1. reaction TaBr5(g) + Si2Cl6(g) + 11/2 H2(g) → TaSi2(s) + 5 HBr(g) + 6 HCl(g): rev-vdW-DF2 (remark: this method missed its lab check, putting depositions too far uphill) electronic contribution to the reaction energy 6.88 eV, Gibbs free energy of reaction at 200 °C and 1 bar partial pressure of each gas 4.27 eV, Gibbs free energy of reaction at 300 °C and 1 bar partial pressure of each gas 3.75 eV, Gibbs free energy of reaction at 400 °C and 1 bar partial pressure of each gas 3.24 eV
2. pyrrole adsorbed on bare α-Al2O3(0001), molecular adsorbate, areal density 0.73 nm⁻²: rev-vdW-DF2//r2SCAN+rVV10 E$_{ads}$ (negative for stable adsorption) -1.22 eV
3. Ru atom dissolved interstitially in amorphous LaAlO$_{3}$, charge state 0, averaged over cells: PBEsol on r2SCAN geometries (remark: not checked against measurements; a learned potential made the glass) overall barrier to travel 10 Å from the most stable position 2.26 eV
4. hydroxylated m-ZrO$_{2}$(-111) surface (4.5 bridging OH/nm²), reaction [C4H10O3P]H* + MoCl5 → [C4H10O3P]MoCl4* + HCl at a full inhibitor layer of butylphosphonic acid (bound by BuPO3H2 + OH* → PC4H10O3* + H2O; 4.5 per nm²), supercell area 1.33 nm², p$_{gas}$ = 10 Pa: transition-state theory on rev-vdW-DF2//r2SCAN+rVV10 (remark: not checked against measurements; a higher saddle may lie on the way; an unconfirmed saddle; the reference layer relaxed to a lower form; with estimated vibrations) log10(k/s⁻¹) from the adsorbed state at 400 °C -0.2
5. clean W(110) compared with amorphous SiO$_{2}$ with an OH density of 4.1 nm⁻², initial uptake of methoxo(methyl)bis(methylcyclopentadienyl)hafnium after the inhibitor trimethoxy(propyl)silane (100 Pa; a full layer wherever it stays), precursor pressure at the surface 10 Pa: transition-state theory on rev-vdW-DF2//r2SCAN+rVV10 (no better than guessing on published processes) (remark: this method missed its lab check on sticking probabilities; first steps on ideal surfaces, not a film's selectivity; one patch of a glass that a learned potential made; the reference surface relaxed to a lower form; the slab has a lower form; this approach missed its lab check on selectivity) log10(R_W(110)/R_SiO$_{2}$) for uptake at 150 °C -18.5
6. amorphous InGaZnO$_{4}$, O atom (neighbours Ga at 1.87 Å (which has 4 O), Ga at 1.90 Å (4 O), In at 2.13 Å (5 O); 2.42 Å from the defect) at an O vacancy (charge +2; the missing O was bonded to 3 In and 1 Ga; nearest metals In at 2.2 Å, Ga at 2.4 Å, In at 2.4 Å, In at 2.6 Å and Ga at 3.4 Å): r2SCAN ΔSCF (remark: not checked against measurements; a learned potential made the glass; without the cell's charged background, about 0.2 eV higher per unit of positive charge) O 1s core-level shift (CLS) from the mean O binding energy in the pristine film 1.12 eV
7. monoclinic HfO2 in P21/c, interstitial H next to interstitial N, in its lowest form at each charge: DD-r2SCAN (remark: not checked against measurements) minimum principal component of the elastic dipole tensor, charge state +2, Fermi level at the valence band maximum (positive for expansion) 3.7 eV, intermediate principal value of the elastic dipole tensor (positive = expansive) for charge state +2, Fermi level at the VBM 6.2 eV, P$_{max}$(q = +2, E$_{F}$ = E$_{VBM}$), largest eigenvalue of the elastic dipole tensor (positive = expansion) 12.5 eV
8. bare (110) face of tungsten, reaction HfCl4 → HfCl3* + Cl* at a full inhibitor layer of hexanethiol (bound by HexSH → C6H13S* + ½ H2; 6.1 per nm²), less one molecule per cell,, supercell area 1.48 nm², p$_{gas}$ = 10 Pa: transition-state theory on rev-vdW-DF2//r2SCAN+rVV10 (remark: not checked against measurements; from a constrained structure, not a true saddle; the inhibitors move aside, over an unknown barrier; the reference layer relaxed to a lower form; the top may be a constrained point on the way into the layer; with estimated vibrations) Arrhenius activation energy for reaction from the adsorbed state (250 °C) 1.76 eV, log10(k/s⁻¹) from the adsorbed state at 250 °C -4.8, log10 of the reverse rate constant in s⁻¹ at 250 °C -4.3, log10 of the reactive sticking coefficient at 250 °C -18.2